Pd2Pt (space group Cmcm), -1.5% [001] uniaxial strain
functional: PBEsol
mean density of states in a window of roughly ±0.2 eV centred on E_F: 1.892 states/eV per atom
energy relative to the unstrained structure: 0.916 meV/atom
uniaxial stress σ (positive in tension): -1.534 GPa

InB3As4 (space group R3m), pressure: 10 GPa
functional: PBEsol
mean density of states in a window of roughly ±0.2 eV centred on E_F: 0.200 states/eV per atom

Zn2NiRh (space group P4/mmm)
functional: HSE06
mean density of states in a window of roughly ±0.2 eV centred on E_F: 0.243 states/eV per atom
⟨v_F⟩: 6.543 10⁵ m/s

Mo3W2Nb (space group Amm2)
functional: HISS
mean density of states in a window of roughly ±0.2 eV centred on E_F: 0.334 states/eV per atom

CoFe2 (space group P-3m1)
functional: HSE06
mean density of states in a window of roughly ±0.2 eV centred on E_F: 0.277 states/eV per atom
spin polarization ratio near the Fermi energy: -29.74 %
maximum spin magnetic moment on a single atom: 3.162 μB

CaSrBr2 (space group R-3m)
functional: vdW-DF3-opt2
mean density of states in a window of roughly ±0.2 eV centred on E_F: 0.602 states/eV per atom
⟨v_F⟩: 3.340 10⁵ m/s

LuLaPS (space group R3m)
functional: r2SCAN
mean density of states in a window of roughly ±0.2 eV centred on E_F: 0.328 states/eV per atom
⟨v_F⟩: 7.016 10⁵ m/s
polarization-averaged intraband plasma energy: 4.710 eV
ω_p (basal plane): 4.688 eV
unscreened plasma frequency along c: 4.754 eV
directionally averaged resistivity–mean free path product: 17.38 10⁻¹⁶ Ω m²

L10 IrTa
functional: HSE06
mean density of states in a window of roughly ±0.2 eV centred on E_F: 0.608 states/eV per atom
⟨v_F⟩: 7.464 10⁵ m/s

Rh2LaP2 (space group I4/mmm)
functional: r2SCAN
mean density of states in a window of roughly ±0.2 eV centred on E_F: 0.742 states/eV per atom
polarization-averaged intraband plasma energy: 4.052 eV
ω_p (basal plane): 3.932 eV
unscreened plasma frequency along c: 4.280 eV
directionally averaged resistivity–mean free path product: 13.87 10⁻¹⁶ Ω m²
basal-plane ρλ: 13.98 10⁻¹⁶ Ω m²

NbTa2 (space group P4/nmm)
functional: r2SCAN
mean density of states in a window of roughly ±0.2 eV centred on E_F: 1.350 states/eV per atom

delta1-molybdenum mononitride
functional: r2SCAN
mean density of states in a window of roughly ±0.2 eV centred on E_F: 0.533 states/eV per atom
⟨v_F⟩: 6.464 10⁵ m/s

Sc2SbTe (space group R-3m)
functional: r2SCAN
mean density of states in a window of roughly ±0.2 eV centred on E_F: 0.525 states/eV per atom
⟨v_F⟩: 4.803 10⁵ m/s
polarization-averaged intraband plasma energy: 4.070 eV
ω_p (basal plane): 4.211 eV
unscreened plasma frequency along c: 3.771 eV
directionally averaged resistivity–mean free path product: 17.00 10⁻¹⁶ Ω m²

Zn2Ca (space group Imma)
functional: OFR2
mean density of states in a window of roughly ±0.2 eV centred on E_F: 0.505 states/eV per atom

PbInN (space group P4/nmm)
functional: r2SCAN
mean density of states in a window of roughly ±0.2 eV centred on E_F: 0.306 states/eV per atom

PdMoV2 (space group P4/mmm)
functional: LDA (VWN)
mean density of states in a window of roughly ±0.2 eV centred on E_F: 1.174 states/eV per atom
⟨v_F⟩: 2.790 10⁵ m/s

fluorite-type Sn2Pt
functional: r2SCAN+rVV10
mean density of states in a window of roughly ±0.2 eV centred on E_F: 0.312 states/eV per atom
⟨v_F⟩: 9.292 10⁵ m/s